Al3P2As (Imm2), biaxial ε∥ = +1%, (100) plane | mBEEF | mean atomic volume: 21.5 Å³/atom
MgB2Se4 (I4/m) | LDA | mean atomic volume: 19.1 Å³/atom